Calculated properties

[PBE] HfNbO4 (P21/m): mean distance from the Nb site to its 4 nearest neighbours = 2.083 Å